First-principles data

At the r2SCAN level, intermetallic CoNi2Sn4 in No. 166 shows a formation energy of -0.06 eV per atom.
At the PBEsol level, ordered Ba0.5Sr0.25Ca0.25 (11-20) in No. 160 (8.3 Å thick film) (remark: doubtful: the cells may differ in a second way, such as a distortion that only some of them made, so their differences needn't come from the stated change) shows a density of states within about 0.2 eV of the Fermi level of 1.455 states/eV per atom.
According to HISS, a Ga_Zn center in ordered BaMg0.75Zn0.25 in No. 123 (on 1 of 4 sublattice sites) has a density of states within about 0.4 eV of the Fermi level of 0.777 states/eV per atom.
At the PBEsol level, Cd3SnS2Se2 in Pmm2 shows a calculated band gap of 0.00 eV.